Simulation summary

r²SCAN+D4 run on arsenious oxide in P2₁ finished: magnetization M = 0.00 μ_B/atom
DFT (r2SCAN) run on BeCO3 in I41/acd finished: calculated lowest direct bandgap = 6.66 eV
DFT (r2SCAN) run on scandium sesquichloride in P6₃22 finished: heat of formation = -1.89 eV per atom
hybrid DFT (HSE06) run on La2(CN2)3 in C2/m finished: calculated lowest direct bandgap = 3.83 eV
r²SCAN+U run on NaO₂V in I4₁/amd finished: maximum spin polarization of the current over all directions = 0.0 %, maximum altermagnetic spin splitting = 0.00 eV, average altermagnetic spin splitting = 0.000 eV, energy of the lowest non-altermagnetic order relative to the lowest altermagnetic order = -0.5 meV per magnetic atom
DFT (r2SCAN) run on HgMgO₆Se₂ in P2₁/c finished: calculated density = 5.74 g/cm^3, atomization energy per atom = 3.67 eV per atom
DFT-PBE run on Ir₇V₉ in I4/mmm finished: calculated density = 13.47 g/cm^3, E_compound − E_competing phases = 102 meV per atom, atomization energy per atom = 6.66 eV per atom, N(EF) = 1.20 per eV per atom
r²SCAN+rVV10 run on CsF₇Sc₂ in Cmcm finished: magnetization M = 0.00 μ_B/atom
r²SCAN+U run on F₆NaV₂ in P312 finished: calculated density = 3.40 g/cm^3, E_compound − E_competing phases = 22 meV per atom
DFT (r2SCAN) run on AlB2-type BaGa₂ finished: heat of formation = -0.58 eV per atom
DFT-PBE run on F₆PdPt in R3̄ finished: calculated density = 6.09 g/cm^3, E_compound − E_competing phases = -68 meV per atom, atomization energy per atom = 3.31 eV per atom
DFT (r2SCAN) run on Ba2Pt4Si in I-4m2 finished: heat of formation = -0.84 eV per atom
DFT (r2SCAN) run on NiPd₂Tl₃Y₃ in P6̄ finished: atomic volume = 21.6 Å3/atom
DFT (r2SCAN) run on BrNbS in R3m finished: heat of formation = -1.25 eV per atom
DFT (r2SCAN) run on Li₈O₁₀Sb₂ in P1̄ finished: magnetization M = 0.00 μ_B/atom
DFT (r2SCAN) run on AcCdInO4 in P21/c finished: heat of formation = -2.21 eV per atom